Simulation summary

When the reaction HI(g) → I(surface) + 1/2 H2(g) on I-covered Al(110) at a coverage of 2.2 I atoms/nm², starting from the clean surface (surface unit cell of 0.90 nm²) is calculated with rev-vdW-DF2//r2SCAN+rVV10 (remark: r2SCAN+rVV10 missed its lab check), the mean ΔE$_{rxn}$ from zero up to this coverage is -1.60 eV.
When the reaction HCl(g) → HCl(surface, split or whole) on Si(100)-(2×1) surface with every dimer terminated by one H per atom, loaded with 1.7 HCl/nm² (surface unit cell of 1.18 nm²) is calculated with RPBE//r2SCAN+rVV10 (remark: r2SCAN+rVV10 missed its lab check on metals; a rebuilt layer, which a real surface needn't reach), the mean ΔE$_{rxn}$ from zero up to this coverage is -0.53 eV and the ΔE$_r$ averaged over the coverage interval starting at 0.8 nm⁻² and ending at this coverage is -0.50 eV.
We ran RPBE//r2SCAN+rVV10 on the reaction HI(g) → I(surface) + 1/2 H2(g) on initially bare Cu(100), after adsorbing 11.8 I per nm² (1.01 nm² cell) (remark: r2SCAN+rVV10 missed its lab check; a rebuilt layer, which a real surface needn't reach) and found that its mean ΔE$_{rxn}$ from zero up to this coverage is -0.51 eV.